HSE06 ΔSCF on r2SCAN+rVV10 geometries predicts that a C atom (bonded to H, 2 C and Zr) of intact adsorbed ZrCp(NMe2)3 on pristine α-Al₂O₃(0001) (coverage 0.73 × 10¹⁴ cm⁻²) (remark: its lab check passed, but had no case like this; partly dissociated, with a bond stretched by over 18%; at best metastable, as a reacted form is lower) has a core-level C 1s binding energy (from the vacuum level of the adsorbate-free surface, calibrated to one measured line) of 289.41 eV.

r2SCAN ΔSCF on r2SCAN+rVV10 geometries predicts that a C atom (in C7H10Ru; bonded to 3 C and Ru) of the adsorbed product of the step Si-H* + Ru(EtCp)(dmpd) → Si-Ru(EtCp)* + Hdmpd (dmpd = 2,4-dimethylpentadienyl) on H–Si(100)(2×1) with one Si–H bond per dimer atom (coverage 0.85 × 10¹⁴ cm⁻²) (remark: its lab check passed, but had no case like this; the product may have lower forms; less sure, as electrons probably drifted into a level that the hole pulls down) has a core-level C 1s binding energy (from the vacuum level of the adsorbate-free surface, calibrated to one measured line) of 289.79 eV.

HSE06 ΔSCF on r2SCAN+rVV10 geometries gives a C atom (in C2H6N; bonded to 3 H and N; one of 2 alike) of reacted SiH(NMe2)3 (split into C4H13N2Si (on Al and N) and C2H6N (on Al)) on clean AlN(10-10) surface (coverage 1.08 × 10¹⁴ cm⁻²) (remark: its lab check passed, but had no case like this; other products may be lower) a core-level C 1s binding energy (from the vacuum level of the adsorbate-free surface, calibrated to one measured line) of 290.11 eV.

HSE06 ΔSCF on r2SCAN+rVV10 geometries predicts that a C atom (bonded to 2 H and 2 C) of intact adsorbed (3-aminopropyl)triethoxysilane on hydroxylated monoclinic HfO₂ (-111) facet with 2.3 terminal OH and 2.3 μ-OH groups per nm² (coverage 0.76 × 10¹⁴ cm⁻²) (remark: its lab check passed, but had no case like this; partly dissociated, with a bond stretched by over 18%; a bond of the surface opens) has a core-level C 1s binding energy (from the vacuum level of the adsorbate-free surface, calibrated to one measured line) of 289.84 eV.

r2SCAN ΔSCF on r2SCAN+rVV10 geometries predicts that a C atom (bonded to O and 2 C; C-O 1.24 Å, C-C 1.41 to 1.54 Å) of gaseous trifluoroacetylacetone (enol) (Htfac) (isolated molecule) has a core-level C 1s binding energy (from the vacuum level, calibrated to one measured line) of 293.65 eV, a core-level C 1s binding-energy shift (relative to C bonded to 4 H in gaseous CH4) of 2.81 eV, an initial-state part of the C 1s shift (relative to C bonded to 4 H in gaseous CH4) of 3.85 eV and a final-state (screening) part of the C 1s shift (relative to C bonded to 4 H in gaseous CH4) of -1.04 eV.

RPBE ΔSCF on r2SCAN+rVV10 geometries gives a C atom (in CH3; bonded to 3 H, and to Ir of the surface) of the adsorbed product of the step GaMe3 → GaMe2* + Me* on bare Ir(111) (coverage 0.98 per nm²) (remark: its lab check passed, but had no case like this; the product may have lower forms) a core-level C 1s binding energy (from the Fermi level, calibrated to one measured line) of 282.80 eV.

RPBE ΔSCF on r2SCAN+rVV10 geometries gives a C atom (bonded to 3 F and C; 2.9 Å above the adsorbate-free surface's top heavy atom) of intact adsorbed hexafluoroacetylacetone (enol) on bare CoSi2(111), ending in a Si-Co-Si trilayer (coverage 0.91 per nm²) (remark: its lab check passed, but had no case like this) a core-level C 1s binding energy (from the Fermi level, calibrated to one measured line) of 291.00 eV.

r2SCAN ΔSCF on r2SCAN+rVV10 geometries gives a C atom (in C6H17HfN2O; bonded to 3 H and C; one of 2 alike) of the adsorbed product of the step O-Hf(NEtMe)3* + H2O → O-Hf(NEtMe)2(OH)* + HNEtMe (earlier: Hf(NEtMe)4 binds at O-H and loses NEtMe as HNEtMe) on α-cristobalite SiO2(101) with 4.9 single silanols per nm² (coverage 0.61 per nm²) (remark: its lab check passed, but had no case like this; the product may have lower forms) a core-level C 1s binding energy (from the vacuum level of the adsorbate-free surface, calibrated to one measured line) of 289.69 eV.

HSE06 ΔSCF on r2SCAN+rVV10 geometries gives a C atom (bonded to 3 H and Si; one of 2 alike) of intact adsorbed SiMe2(NMe2)2 on OH-terminated amorphous InGaZnO₄ (6.9 OH nm⁻²) (coverage 0.86 × 10¹⁴ cm⁻²) (remark: its lab check passed, but had no case like this; one small patch, and a learned potential made the glass; the surface is metastable, as it has a lower form; a bond of the surface opens) a core-level C 1s binding energy (from the vacuum level of the adsorbate-free surface, calibrated to one measured line) of 289.15 eV.

RPBE ΔSCF on r2SCAN+rVV10 geometries gives a C atom (in CH3; bonded to 3 H, and to 3 Ru of the surface) of reacted Hf(MeCp)2Me(OMe) (split into C13H17HfO (on Ru) and CH3 (on Ru)) on Ru(0001) (clean surface) (coverage 0.63 × 10¹⁴ cm⁻²) (remark: its lab check passed, but had no case like this; other products may be lower) a core-level C 1s binding energy (from the Fermi level, calibrated to one measured line) of 284.31 eV.

PBEsol ΔSCF on r2SCAN+rVV10 geometries gives a C atom (bonded to 2 O and C, and to W of the surface) of intact adsorbed acetic acid on W(110) (clean surface) (coverage 0.88 × 10¹⁴ cm⁻²) (remark: its lab check passed, but had no case like this; at best metastable, as a reacted form is lower) a core-level C 1s binding energy (from the Fermi level, calibrated to one measured line) of 286.65 eV.

RPBE ΔSCF on r2SCAN+rVV10 geometries gives a C atom (bonded to H, C and S; one of 2 alike) of intact adsorbed thiophene on Mo(110) slab with a p(2×1) array of O adatoms in threefold-coordinated hollows (½ monolayer) (coverage 0.89 × 10¹⁴ cm⁻²) (remark: its lab check passed, but had no case like this) a core-level C 1s binding energy (from the Fermi level, calibrated to one measured line) of 284.44 eV.

PBEsol ΔSCF on r2SCAN+rVV10 geometries gives a C atom (bonded to 3 H and C; C-C 1.52 Å; one of 3 alike) of gaseous (tert-butylimido)tris(ethylmethylamido)tantalum (Ta(NtBu)(NEtMe)3) (molecule in isolation) (remark: its lab check passed, but lacked some of these elements) a core-level C 1s binding energy (from the vacuum level, calibrated to one measured line) of 290.08 eV and a core-level C 1s binding-energy shift (relative to C bonded to 4 H in gaseous CH4) of -0.76 eV.

r2SCAN ΔSCF on r2SCAN+rVV10 geometries predicts that a C atom (bonded to 2 H, O and C) of gaseous ethoxytrimethylsilane (SiMe3(OEt)) (molecule in isolation) has a core-level C 1s binding energy (from the vacuum level, calibrated to one measured line) of 292.04 eV, a core-level C 1s binding-energy shift (relative to C bonded to 4 H in gaseous CH4) of 1.20 eV, an initial-state part of the C 1s shift (relative to C bonded to 4 H in gaseous CH4) of 1.89 eV and a final-state (screening) part of the C 1s shift (relative to C bonded to 4 H in gaseous CH4) of -0.69 eV.

HSE06 ΔSCF on r2SCAN+rVV10 geometries gives a C atom (bonded to 2 O and C) of gaseous pivalic acid (tBuCOOH) (isolated molecule) a core-level C 1s binding energy (from the vacuum level, calibrated to one measured line) of 294.83 eV and a core-level C 1s binding-energy shift (relative to C bonded to 4 H in gaseous CH4) of 3.99 eV.

r2SCAN ΔSCF on r2SCAN+rVV10 geometries predicts that a C atom (in C4H12HfO4; bonded to 3 H and O; C-O 1.45 Å) of reacted Hf(OMe)4 (turned into C4H12FHfO4 (with F from the slab, on Si)) on β-Si3N4(0001) with 6.0 F and 6.0 NH per nm² (coverage 0.67 × 10¹⁴ cm⁻²) (remark: its lab check passed, but had no case like this; other products may be lower) has a core-level C 1s binding energy (from the vacuum level of the adsorbate-free surface, calibrated to one measured line) of 291.94 eV.